First-principles data

| Crystal | Symmetry | Theory | Result |
|---|---|---|---|
| ZnCd2Te3 | No. 156 | DFT-LDA | volume 31.4 Å³/atom |
| TaAlPb2O6 | No. 123 | DFT-LDA | density 10.02 g/cm³; mean distance to the nearest neighbour 2.065 Å; lattice constant a 3.919 Å; lattice constant c 7.749 Å; mean distance from the Al site to its 6 nearest neighbours 1.940 Å |